| Compound | System | Method | Remark | Result |
|---|---|---|---|---|
| Si–Cl bond rupture by F⁻(aq) in the post-halogen-etch silicon model cluster Si(SiH₃)₃–Cl | no further explicit waters, etchant at 1 mol/L, direct path with no adduct | ωB97M-V/C-PCM//B3LYP-D4 | this method missed its lab check; rough, as its top isn't a saddle; with so few waters the separated reactants lie too high, so the etchant seems too reactive | activation free energy at 25 °C (largest rise from the reactants or any earlier minimum) 20.1 kJ mol⁻¹; log10(k_Eyring/s⁻¹) per bond at 25 °C with 1 mol/L etchant 9.3 |
| H₃O⁺-mediated hydrolysis of the Si–C bond of the SiC or SiCO model cluster Si(OH)₃-C(SiH₃)₃ in water | 3 further explicit waters, etchant at 1 mol/L, an alternative to the lowest path found, direct path with no adduct | PBE0-D3(BJ)/SMD//B3LYP-D4 | this method missed its lab check; probably too high, as the hydronium must stay beside the bond | activation free energy at 25 °C (largest rise from the reactants or any earlier minimum) 172.9 kJ mol⁻¹ |
| H₃O⁺-mediated Ge–O bond hydrolysis in Ge(OH)₃–OGeH₃ (GeO₂ cluster model) in aqueous solution | 3 further explicit waters, etchant at 1 mol/L, an alternative to the lowest path found, associative path | LC-ωPBE-D3(BJ)/SMD//B3LYP-D4 | this method missed its lab check; probably too high, as the hydronium must stay beside the bond | activation free energy at 25 °C (largest rise from the reactants or any earlier minimum) 59.8 kJ mol⁻¹ |
| Nb–N bond scission by H₃PO₄(aq) in the NbO(OH)₂-NHNbO(OH)₂ cluster model of an oxidized Nb nitride surface | 3 further explicit waters, etchant at 1 mol/L, an alternative to the lowest path found, a path on which the metal first binds the new group | PBE0-D3(BJ)/SMD//B3LYP-D4 | this method missed its lab check; the metal has fewer neighbors than in many solids, so may react far more easily than its film; the metal may hold too few waters; ωB97M-V's barriers on metals are below measured ones; forms with a further bridge, which can be much lower, were left out | activation free energy at 25 °C (largest rise from the reactants or any earlier minimum) 34.9 kJ mol⁻¹ |
| Si-Si bond oxidation by H₂SO₅ in water (silicon cluster model Si(SiH₃)F₂-SiH₃) | 3 further explicit waters, etchant at 1 mol/L, its parts already together, an alternative to the lowest path found, one-step oxidation | PBE0-D3(BJ)/SMD//B3LYP-D4 | this method missed its lab check; a structure keeps a stray imaginary mode | activation free energy at 25 °C (largest rise from the reactants or any earlier minimum) 81.1 kJ mol⁻¹ |
| SiH(GeH₃)₂-H + HF (Si-H cleavage in water, SiGe cluster model) | 3 further explicit waters, etchant at 1 mol/L, an alternative to the lowest path found, direct path with no adduct | LC-ωPBE-D3(BJ)/SMD//B3LYP-D4 | this method missed its lab check | activation free energy at 25 °C (largest rise from the reactants or any earlier minimum) 94.6 kJ mol⁻¹ |
| Si(SiH₃)₃-Br + H2O (aqueous Si-Br cleavage assisted by NH₃, cluster model of halogen-etched Si) | 3 further explicit waters, etchant at 1 mol/L, an alternative to the lowest path found, associative path | PBE0-D3(BJ)/SMD//B3LYP-D4 | this method missed its lab check; rough, as a constrained structure stands in for a saddle | activation free energy at 25 °C (largest rise from the reactants or any earlier minimum) 33.0 kJ mol⁻¹ |
| splitting of the silicon model compound SiHF₂-SiH₃ at the Si-Si bond by HF in water | 3 further explicit waters, etchant at 1 mol/L, associative path | PBE0-D3(BJ)/SMD//B3LYP-D4 | this method missed its lab check | activation free energy at 25 °C (largest rise from the reactants or any earlier minimum) 78.2 kJ mol⁻¹; log10(k_Eyring/s⁻¹) per bond at 25 °C with 1 mol/L etchant -0.9 |
| aqueous cleavage of the Si-O bond of SiF-O at a corner of the cage Si4O6, whose other corners bear H (a cluster model of SiO2) by HF2⁻ | 3 further explicit waters, etchant at 1 mol/L, an alternative to the lowest path found, associative path | ωB97M-V/SMD//B3LYP-D4 | this method missed its lab check | activation free energy at 25 °C (largest rise from the reactants or any earlier minimum) 33.2 kJ mol⁻¹ |
| Ge–Ge bond oxidation in GeH₂(OH)-GeH₃ (a germanium cluster model) by H₂O₂ in aqueous solution | 3 further explicit waters, etchant at 1 mol/L, multistep oxidation | LC-ωPBE-D3(BJ)/SMD//B3LYP-D4 | this method missed its lab check; ωB97M-V's barriers for Ge and SiGe are far above those from measured etch rates | activation free energy at 25 °C (largest rise from the reactants or any earlier minimum) 171.2 kJ mol⁻¹; log10(k_Eyring/s⁻¹) per bond at 25 °C with 1 mol/L etchant -17.2 |
| the aqueous oxidation of the Ge-Si bond of GeH2(SiH3)-SiH3 (a cluster model of SiGe) by HOCl | 3 further explicit waters, etchant at 1 mol/L, one-step oxidation | r2SCAN-D4/SMD//B3LYP-D4 | this method missed its lab check; ωB97M-V's barriers for Ge and SiGe are far above those from measured etch rates | activation free energy at 25 °C (largest rise from the reactants or any earlier minimum) 67.2 kJ mol⁻¹; log10(k_Eyring/s⁻¹) per bond at 25 °C with 1 mol/L etchant 1.0 |
| Si-O bond breaking by NH₃(aq) in SiO₂ modeled as a Si(OH)₂F-OSi(OH)₃ cluster | 3 further explicit waters, etchant at 1 mol/L, an alternative to the lowest path found, associative path | r2SCAN-D4/SMD//B3LYP-D4 | this method missed its lab check | activation free energy at 25 °C (largest rise from the reactants or any earlier minimum) 99.5 kJ mol⁻¹ |
| F⁻-induced Si–Si bond scission in the silicon model cluster SiH₂(SiH₃)–SiH₃ in water | 1 further explicit water, etchant at 1 mol/L, associative path | DLPNO-CCSD(T)/CBS//B3LYP-D4 plus ωB97M-V/SMD solvation | this method missed its lab check; rough, as its top isn't a saddle; with so few waters the separated reactants lie too high, so the etchant seems too reactive | activation free energy at 25 °C (largest rise from the reactants or any earlier minimum) 63.9 kJ mol⁻¹; log10(k_Eyring/s⁻¹) per bond at 25 °C with 1 mol/L etchant 1.6 |
| aqueous-phase Si–F bond scission by water, assisted by HF, in a Si(OSiH₃)₂(OH)–F cluster representing fluorinated SiO₂ | 3 further explicit waters, etchant at 1 mol/L, an alternative to the lowest path found, associative path | PBE0-D3(BJ)/SMD//B3LYP-D4 | this method missed its lab check | activation free energy at 25 °C (largest rise from the reactants or any earlier minimum) 84.3 kJ mol⁻¹ |
| aqueous cleavage of the Si-Si bond of SiH3-SiH3 (a cluster model of silicon) by HF with HCl | 3 further explicit waters, etchant at 1 mol/L, its parts already together, direct path with no adduct | DLPNO-CCSD(T)/CBS//B3LYP-D4 plus ωB97M-V/SMD solvation | this method missed its lab check | activation free energy at 25 °C (largest rise from the reactants or any earlier minimum) 118.5 kJ mol⁻¹; log10(k_Eyring/s⁻¹) per bond at 25 °C with 1 mol/L pre-associated etchant -8.0 |
| aqueous cleavage of the Si-C bond of SiF-CH2 at a corner of the cage Si4(CH2)6, whose other corners bear H (a cluster model of SiC) by HF2⁻ | 3 further explicit waters, etchant at 1 mol/L, an alternative to the lowest path found, direct path with no adduct | r2SCAN-D4/SMD//B3LYP-D4 | this method missed its lab check | activation free energy at 25 °C (largest rise from the reactants or any earlier minimum) 157.9 kJ mol⁻¹ |
| Si nitride Si-N scission by HF (SiH(OH)₂-NHSiH₃ cluster, aqueous phase) | 3 further explicit waters, etchant at 1 mol/L, associative path | LC-ωPBE-D3(BJ)/SMD//B3LYP-D4 | this method missed its lab check; ωB97M-V's Si-N barriers are far below those from measured etch rates | activation free energy at 25 °C (largest rise from the reactants or any earlier minimum) 50.1 kJ mol⁻¹; log10(k_Eyring/s⁻¹) per bond at 25 °C with 1 mol/L etchant 4.0 |
| HF-promoted aqueous hydrolysis of the Si-Si bond of Si(OH)₃-SiH₃ (Si cluster model) | 3 further explicit waters, etchant at 1 mol/L, an alternative to the lowest path found, associative path | PBE0-D3(BJ)/SMD//B3LYP-D4 | this method missed its lab check; a structure keeps a stray imaginary mode | activation free energy at 25 °C (largest rise from the reactants or any earlier minimum) 107.0 kJ mol⁻¹ |
| Si-Ge bond oxidation by H₂O₂ + F⁻ (aqueous, SiGe cluster model SiH₂(GeH₃)-GeH₃) | 3 further explicit waters, etchant at 1 mol/L, its parts already together, multistep oxidation | LC-ωPBE-D3(BJ)/SMD//B3LYP-D4 | this method missed its lab check; ωB97M-V's barriers for Ge and SiGe are far above those from measured etch rates | activation free energy at 25 °C (largest rise from the reactants or any earlier minimum) 129.2 kJ mol⁻¹; log10(k_Eyring/s⁻¹) per bond at 25 °C with 1 mol/L pre-associated etchant -9.8 |
| Si-O bond breaking by H₃PO₄(aq) in SiO₂ modeled as a Si(OSiH₃)(OH)F-OSiH₃ cluster | 3 further explicit waters, etchant at 1 mol/L, associative path | ωB97M-V/SMD//B3LYP-D4 | this method missed its lab check | activation free energy at 25 °C (largest rise from the reactants or any earlier minimum) 53.9 kJ mol⁻¹; log10(k_Eyring/s⁻¹) per bond at 25 °C with 1 mol/L etchant 3.4; log_10 of the per-bond second-order Eyring rate constant (M⁻¹ s⁻¹) at 25 °C in the dilute limit 3.4 |
| aqueous cleavage of the Si-O bond of Si(OCH3)2(CH=CH2)-OCH3 by OH⁻ | 3 further explicit waters, etchant at 1 mol/L, associative path | ωB97M-V/SMD//B3LYP-D4 | this method missed its lab check | activation free energy at 25 °C (largest rise from the reactants or any earlier minimum) 69.3 kJ mol⁻¹; log10(k_Eyring/s⁻¹) per bond at 25 °C with 1 mol/L etchant 0.7; log_10 of the per-bond second-order Eyring rate constant (M⁻¹ s⁻¹) at 25 °C in the dilute limit 0.7 |
| cleavage of the Zr-O bond in Zr(OH)₃-OSi(OH)₃ (a model cluster for Zr silicate) by aqueous HF | 3 further explicit waters, etchant at 1 mol/L, a path on which the metal first binds the new group | LC-ωPBE-D3(BJ)/SMD//B3LYP-D4 | this method missed its lab check; the metal has fewer neighbors than in many solids, so may react far more easily than its film; the metal may hold too few waters; ωB97M-V's barriers on metals are below measured ones; forms with a further bridge, which can be much lower, were left out | activation free energy at 25 °C (largest rise from the reactants or any earlier minimum) 53.7 kJ mol⁻¹; log10(k_Eyring/s⁻¹) per bond at 25 °C with 1 mol/L etchant 3.4 |
| aqueous oxidation of the Si-Si bond of SiH(GeH3)2-SiH3 (a cluster model of SiGe) by HO2⁻ | 3 further explicit waters, etchant at 1 mol/L, an alternative to the lowest path found, multistep oxidation | r2SCAN-D4/SMD//B3LYP-D4 | this method missed its lab check | activation free energy at 25 °C (largest rise from the reactants or any earlier minimum) 33.6 kJ mol⁻¹ |
| acidic hydrolysis of the Si-Si bond of SiH(SiH₃)(OH)-SiH₃ (Si cluster model) by H₃O⁺(aq) | 3 further explicit waters, etchant at 1 mol/L, associative path | LC-ωPBE-D3(BJ)/SMD//B3LYP-D4 | this method missed its lab check; probably too high, as the hydronium must stay beside the bond | activation free energy at 25 °C (largest rise from the reactants or any earlier minimum) 167.8 kJ mol⁻¹; log10(k_Eyring/s⁻¹) per bond at 25 °C with 1 mol/L etchant -16.6 |